HISS predicts that EuI2 (100) in Pnma, #62 (12.1 Å thick film) has a net spin moment of 2.33 μB/atom.
AM05 predicts that GaAg2Sr2 in C2/c, #15 has an electronic DOS in a window of about ±0.2 eV centered on the Fermi energy of 0.607 states/eV per atom.
optB88-vdW gives the P_C defect (next to 6 Zr) in Zr3Hf3C2N4 in P3m1, #156 (1 in every 6 substituted) an electronic DOS in a window of about ±0.4 eV centered on the Fermi energy of 0.277 states/eV per atom.
DFT (r2SCAN) predicts that Pd substituting for Pt (site 1 of 3) in Ta4Pt5Zn in P4/mmm (20% Pd) has an electronic DOS in a window of about ±0.4 eV centered on the Fermi energy of 0.504 states/eV per atom.
DFT (r2SCAN) predicts that the Ga_In[0] defect (site 2 of 6) in GaIn6P6Sb in Cm, #8 (42-atom supercell, referenced to the pure elements) has an energy of formation of -0.08 eV.
r2SCAN+D4 predicts that the (010) surface of AuCu4 in Immm (3.5 Å film) (remark: doubtful) has a work function φ of 4.52 eV.
rev-vdW-DF2 predicts that Tl3AgAl2F10 in Pmm2 has a volume of 19.1 Å^3/atom.
PBEsol+D3(BJ) predicts that Cs3F2Cl (10-10) in P-3m1, #164 (15.2 Å thick film) has a VBM depth below vacuum of 4.99 eV.
r2SCAN+rVV10 predicts that the As_Si defect in Co2MnSi in P4/mmm, #123 (1 in every 8 substituted) has a substitution energy of 1.15 eV.
MS1 predicts that the Cu_i[0] defect in Ge3Sb2SeTe5 in Cm, #8 (33-atom simulation cell) has an electronic DOS in a window of about ±0.4 eV centered on the Fermi energy of 0.356 states/eV per atom.
r2SCAN+D3(BJ) predicts that ZnBeMgTe3 (11-20) in P3m1, #156 (4.2 Å thick film) has a VBM depth below vacuum of 5.96 eV.
DFT (r2SCAN) predicts that the Li_W defect in tetragonal WO3 in P4/nmm, #129 (1 in every 8 substituted) (remark: doubtful: two programs disagree under PBEsol) has a substitution energy of 12.08 eV.
hybrid DFT (HSE06) gives CrNiMo2B2 in Pnc2 (remark: doubtful: it includes the strain energy of another functional's geometry) a formation energy referenced to the P4/nbm phases of CrMoB and NiMoB of 27.67 meV/atom.
rev-vdW-DF2 predicts that a neutral V vacancy (site 3 of 3) in TaV5C6 in C2/m (36-atom cell) has an electronic DOS in a window of about ±0.4 eV centered on the Fermi energy of 0.479 states/eV per atom.
DFT (PBEsol) gives Ag5LaF8 in I-4m2, #119 a C13 of 72.64 GPa, a C33 of 143.1 GPa, a C44 of 6.96 GPa and a VRH Poisson's ratio of 0.436.
DFT (r2SCAN) gives YRu4As6P6 in R-3 a ρ of 6.584 g/cm3, a mean nearest-neighbor separation of 2.432 Å, a unit-cell parameter a of 11.70 Å, a c of 7.198 Å, an average bond length from P to its 4 closest atoms of 2.402 Å and an average bond length from As to its 4 closest atoms of 2.432 Å.
optB88-vdW gives Cu5Pd (100) in Cmmm, #65 (3.7 Å thick film) an electronic DOS in a window of about ±0.2 eV centered on the Fermi energy of 0.318 states/eV per atom.
r2SCAN-L gives a 2D sheet of SnIrS4 in P2/m, #10 (2 monolayers) a VBM depth below vacuum of 5.79 eV.
r2SCAN+SOC predicts that the Te_Se[0] defect in CdAg2SiSeTe3 in Cm, #8 (32-atom supercell, referenced to the pure elements) (remark: doubtful: it includes the strain energy of another functional's geometry) has an energy of formation of 0.45 eV.
HSEsol gives In2Mg6N (111) in Fm-3m, #225 (20.4 Å thick film) an electronic DOS in a window of about ±0.2 eV centered on the Fermi energy of 0.355 states/eV per atom.
hybrid DFT (HSE06) gives the Sn_Sb defect in Bi2Zr4Sb in I-42d, #122 (1 in every 4 substituted) an electronic DOS in a window of about ±0.4 eV centered on the Fermi energy of 0.540 states/eV per atom.
DFT (LDA) gives Ca4BaTe5 in C2/m, #12 a computed min. direct gap of 1.952 eV.
DFT (r2SCAN) gives Y5CaSe6 (010) in C2/m, #12 (12.1 Å thick film) a mean nearest-neighbor separation of 2.834 Å, a slab thickness between the outermost nuclei of 10.49 Å and a min. internuclear distance of 2.768 Å.
DFT (PBEsol) gives a (110) thin film of TiZrMg2 (ca. 8 Å thick, outermost magnesium exchanged for silver) (remark: doubtful: the cells may be in different spin or electronic states, so their differences needn't come from the stated change) an electronic DOS in a window of about ±0.2 eV centered on the Fermi energy of 1.093 states/eV per atom.
HSE12s gives a neutral B interstitial in La8SnSb3Te4 in R-3m (32-atom cell) an electronic DOS in a window of about ±0.4 eV centered on the Fermi energy of 0.315 states/eV per atom.
DFT (r2SCAN) predicts that W2AlInO8 in Pmmm has an electronic DOS in a window of about ±0.4 eV centered on the Fermi energy of 0.273 states/eV per atom.
vdW-DF predicts that TiV3Mo8 in P-4m2 has an electronic DOS in a window of about ±0.4 eV centered on the Fermi energy of 1.149 states/eV per atom, a spin polarization around the Fermi energy of 17.01 % and a largest local spin magnetic moment μ_spin of 1.122 Bohr magnetons.
DFT (PBEsol) gives a (110) film of Fe5WSi4 (about 8 Å thick (on the ordered crystal's own axes), with Os for the outermost Fe) a mean nearest-neighbor separation of 2.376 Å, a z_max − z_min of the atomic positions of 6.855 Å and a separation between a replacement atom and the closest atom in the rest of the thin film of 2.384 Å.
DFT (PBEsol) predicts that CuLi4NBr2 in Immm, #71 (remark: doubtful) has an average electron effective mass of 0.39 m_e.
hybrid DFT (HSE06) predicts that the v_Sc[0] defect (5-fold site) in Sc7As2Te2 in Imm2, #44 (33-atom supercell, referenced to the pure elements) (remark: doubtful: it includes the strain energy of another functional's geometry) has an energy of formation of 1.61 eV.
DFT (r2SCAN) gives the Cd_Ag defect in Ag2Ti in P6/mmm, #191 (1 in every 18 substituted) a unit-cell parameter a of 4.672 Å, a c of 2.704 Å, an average distance from the dopant site to its 11 nearest neighbors of 2.904 Å and a relative change in volume per atom of 0.570 %.
DFT (r2SCAN) predicts that FeRu4Hf3 in P4/mmm, #123 has an electronic DOS in a window of about ±0.4 eV centered on the Fermi energy of 0.299 states/eV per atom, a spin polarization around the Fermi energy of 16.58 % and a largest local spin magnetic moment μ_spin of 3.479 Bohr magnetons.